DFT results

TiCrGe in P-62m / DFT-PBE / maximum on-site magnetic moment: 1.36 Bohr magnetons / Js: 0.32 T / magnitude of the spin polarization at the Fermi level: 74 % / min(E_non-FM) − EFM: 37 meV per magnetic atom